Computed values

When La$_2$Rh$_4$CoNiB$_2$ (I4/mmm, #139) is calculated with r²SCAN, the formation energy from the elements is -0.56 eV per atom.
We ran r²SCAN on CaWF$_6$ (P312, #149) and found that its formation energy from the elements is -3.05 eV per atom.
When MoReSi (P$\bar{6}$2m, #189) is calculated with r²SCAN, the formation energy from the elements is -0.21 eV per atom.
We ran PBEsol on Pb$_3$Sn$_2$S$_5$ (Immm, #71) and found that its formation energy from the elements is -0.52 eV per atom.
When Y$_4$AsTe$_3$ (Cmmm, #65) is calculated with vdW-DF-C09 (remark: doubtful: it includes the strain energy of another functional's geometry), the formation energy from the elements is -1.53 eV per atom.
When Mg$_2$Cd$_2$Hg$_2$Te$_5$S (C2, #5) is calculated with PBEsol, the formation energy from the elements is -0.50 eV per atom.
We ran OFR2 on MoZr2C3 (P3m1) and found that its formation energy from the elements is -0.14 eV per atom.
When TiVW$_6$ (P4/mmm, #123) is calculated with HSE06 (remark: doubtful: it includes the strain energy of another functional's geometry), the formation energy from the elements is -0.06 eV per atom.